DFT results

[SevenNet-0 (machine-learned potential)] Co5Ni3Si4 [#6], neutral nickel monovacancy (site 2 of 3), pure-element reservoirs, 24-atom supercell: E_form = 1.16 eV
[PBEsol+D3(BJ)] cubic BN, mercury dopant on a boron site, substituted fraction x = 1/27 (remark: doubtful): total spin magnetic moment of the cell = 0.498 μ_B, maximum atom-resolved spin moment = 0.073 μ_B